Within DFT-r2SCAN, A15 Mo3Sn (Pm-3n) is found to have a shear modulus of 111 GPa and a Young's modulus of 286 GPa.
NbTe₃ (Cmcm) was studied in r2SCAN+rVV10, where its volume equals 26.8 Å³/atom.
chalcopyrite magnesium germanium diphosphide was studied in a model fitted to full electron-phonon transport (PBEsol, on bands fitted to HSE06's, with spin-orbit coupling), where its best power factor with holes, as a mean over directions, by a model fitted to full matrix elements equals 10 μW/(cm K²).
Within DFT-r2SCAN, DyAlGe (Cmcm) is found to have a phonon-limited resistivity at 300 K along the best direction in r2SCAN, with any correction for spin-orbit coupling of 14.71 μΩ cm.
Within Boltzmann equation in the hybrid HSE06, with Nb's mass set to 184, CuNbO₃F (P1̄) (temperature: 300, mass of: Nb, mass: 184.0) (remark: without scattering by spins) is found to have a lattice thermal conductivity along b at 300 K by the Boltzmann equation in HSE06, with one element's mass changed of 4.21 W/(m K) and a lattice thermal conductivity along c at 300 K by the Boltzmann equation in HSE06, with one element's mass changed of 5.82 W/(m K).
The (001) surface of PbRhTe (P21/c) was studied in DFT-r2SCAN, where its surface energy equals 0.71 J/m2.
Within DFT-r2SCAN, ZrMoMn (Imma) is found to have a bulk modulus of 149 GPa.
Within r2SCAN+rVV10, α-selenious anhydride is found to have a shear modulus of 15 GPa and a Young's modulus of 38 GPa.
Within r2SCAN+rVV10, La₃Y₂Bi₃ (P6₃/mcm) is found to have a formation energy of -0.94 eV/atom.
The (0001) face of Si₅O(PO₄)₆ (silicon oxide phosphate) (R3̄) was studied in r2SCAN+rVV10 (remark: may be polar), where its surface energy equals 1.67 J/m2.
Tl₃VO₄ (thallium(I) orthovanadate) (Imm2) was studied in DFT-HSE06, where its calculated least direct gap equals 3.58 eV.
Rb3FeO3 (C2/m) was studied in r2SCAN+U, where its highest vibration at Γ, without the longitudinal shift equals 633 cm⁻¹.
Within DFT-r2SCAN, K2AgAu (Amm2) is found to have a formation energy of -0.14 eV/atom.
Within HSE06+D3, K₂Na₃SiP₃ (Pnma) is found to have a calculated band gap of 1.54 eV.
PdTeSe (P3m1) was studied in the bands' velocities (r2SCAN, with PBEsol's spin-orbit correction), where its plasma energy in r2SCAN, with any correction for spin-orbit coupling equals 4.55 eV.
Zr3V4Fe2 (P-1) was studied in DFT-r2SCAN, where its largest atomic moment equals 2.33 μB, its magnetisation equals 0.02 T and its size of the spin polarisation at Fermi level equals 33 %.
Ho₂TeSe₂ (Fddd) was studied in DFT-HSE06 (remark: 4f levels left out), where its calculated band gap equals 1.46 eV.
Within linear response in PBEsol, thiospinel CuRh₂S₄ is found to have an electron-phonon coupling λ of 0.65.
Within DFT-r2SCAN, KGe3As3 (Pnma) is found to have a bulk modulus of 21 GPa.
Within r2SCAN+rVV10, La₂AlGe₂ (C2/c) is found to have a shear modulus of 45 GPa and a Young's modulus of 113 GPa.
KZr₅S₈ (C2/m) was studied in DFT-r2SCAN, where its formation energy equals -1.83 eV/atom.
Within DD-r2SCANH with spin-orbit coupling, InGaP2S8 (P222) is found to have an excess of the least direct gap over the band gap by DD-r2SCANH of 0.00 eV.
Within Eliashberg theory (on r2SCAN's linear response, with PBEsol's spin-orbit correction), Y₂Ir₂Si (C2/c) is found to have a Sommerfeld coefficient γ in r2SCAN, with any correction for spin-orbit coupling of 12.37 mJ/(mol K²), a superconducting temperature by anisotropic Eliashberg theory in r2SCAN, with any correction for spin-orbit coupling of 2.6 K, an electron-phonon coupling λ of 0.63, a superconducting temperature by isotropic Eliashberg theory of 2.3 K, a spread of the superconducting gap over the Fermi surface in r2SCAN, with any correction for spin-orbit coupling of 40 % and a London penetration depth without defects in r2SCAN, with any correction for spin-orbit coupling of 111 nm.
Within r2SCAN0, Sc3Al5O12 (Ia-3d) is found to have an electronic permittivity of 3.36, a lowest optical vibration at Γ of 140 cm⁻¹ and a highest vibration at Γ, with the longitudinal shift of 953 cm⁻¹.
The (001) surface of Bi2OTe2 (P4/nmm) was studied in r2SCAN+rVV10, where its surface energy equals 0.23 J/m2.
hexagonal YGaO3 (P63cm) was studied in Boltzmann equation in r2SCAN, where its share of the lattice thermal conductivity that is tunnelling between modes at 300 K by the Boltzmann equation in r2SCAN equals 7.00 %, its ratio of the best direction's lattice thermal conductivity to the worst's at 300 K by the Boltzmann equation in r2SCAN equals 1.54, its lattice thermal conductivity in its worst direction at 300 K by the Boltzmann equation in r2SCAN equals 9.53 W/(m K), its mean width of the phonons, as a share of their frequency, at 300 K by the Boltzmann equation in r2SCAN equals 2.80 %, its mean lattice thermal conductivity at 300 K by the Boltzmann equation in r2SCAN equals 11.24 W/(m K) and its mean lattice thermal conductivity in r2SCAN at 300 K in grains of 20 nm equals 3.31 W/(m K).
ThAsTe (P4/nmm) was studied in DFT-r2SCAN, where its formation energy equals -1.36 eV/atom.
CuGaSeS (I2₁2₁2₁) was studied in r2SCAN+rVV10, where its bulk modulus equals 81 GPa.
Within the Boltzmann equation for a metal (on r2SCAN's electron-phonon coupling, with PBEsol's spin-orbit correction), ScHfN₂ (I4₁/amd) (spin-orbit: if heavy) is found to have a phonon-limited resistivity at 300 K in r2SCAN, with any correction for spin-orbit coupling of 11.33 μΩ cm, a phonon-limited resistivity at 300 K along the best direction in r2SCAN, with any correction for spin-orbit coupling of 10.73 μΩ cm, a ratio of the highest to the lowest resistivity by direction in r2SCAN, with any correction for spin-orbit coupling of 1.19, a mean free path of electrons at 300 K in r2SCAN, with any correction for spin-orbit coupling of 9.6 nm, a Drude lifetime of the electrons at 300 K in r2SCAN, with any correction for spin-orbit coupling of 9.5 fs and a resistivity at 300 K of a square wire 8 nm wide in r2SCAN, with any correction for spin-orbit coupling of 19.9 μΩ cm.
Within Boltzmann equation in PET-OMat, on a structure that the potential relaxed and DFT didn't, Sm₂(CN₂)₃ (C2/m) (temperature: 300) is found to have a share of the lattice thermal conductivity that is tunnelling between modes at 300 K by the Boltzmann equation in a learned potential of 6.03 %, a share of the heat-carrying phonons' scattering that is by four-phonon collisions at 300 K by the Boltzmann equation in a learned potential of 11.1 %, a free path beyond which half of the heat is carried at 300 K by the Boltzmann equation in a learned potential of 28.4 nm, a lattice thermal conductivity along a at 300 K by the Boltzmann equation in a learned potential of 4.97 W/(m K), a lattice thermal conductivity along b at 300 K by the Boltzmann equation in a learned potential of 5.55 W/(m K) and a lattice thermal conductivity along c at 300 K by the Boltzmann equation in a learned potential of 8.49 W/(m K).
Sc₂ZrN₃ (Immm) was studied in r2SCAN+rVV10, from the optical spectrum, where its plasma energy of the free electrons equals 5.66 eV.
MgMoN2 (P63/mmc) was studied in a model fitted to full electron-phonon transport (PBEsol, on bands fitted to HSE06's, with spin-orbit coupling), where its best power factor with electrons, as a mean over directions, by a model fitted to full matrix elements equals 55 μW/(cm K²).